Compound; Symmetry; Method; Conduction-band density of states effective mass [m0]; Electron effective mass in the lightest direction [m0]; Largest principal value of the conduction-band effective mass tensor [m0]; Energy of the next band above the CBM at the same k-point, relative to the CBM [eV]; DOS effective mass md* for holes [m0]; Effective hole mass mh* along the direction of smallest mass [m0]
KSH (potassium bisulfide); No. 160; r²SCAN+rVV10; 0.39; 0.40; 0.41; 2.43; 2.81; 1.82
InOBr (indium oxybromide); No. 59; r²SCAN+rVV10; 0.28; 0.25; 0.32; 2.63; 5.12; 0.58
SrB₄O₇ (strontium tetraborate); No. 31; r²SCAN; 1.39; 1.20; 2.10; 0.38; 10.42; 2.48
CaBi₂Br₂; No. 166; r²SCAN+rVV10; 0.11; 0.06; 0.40; 1.62; 1.46; 0.25
NiCr₂Se₂S₂; No. 12; r²SCAN+rVV10; 5.77; 1.64; 3.33; 0.54; 1.28; 0.29
PbIn₂S₄; No. 62; r²SCAN; 1.73; 0.56; 1.26; 0.00; 2.27; 1.31
LuInGa2O6; P-1; r²SCAN; 0.30; 0.29; 0.33; 3.22; 5.20; 2.34
2H-molybdenum ditelluride; -; r²SCAN+rVV10; 1.85; 0.54; 0.57; 0.69; 1.45; 1.18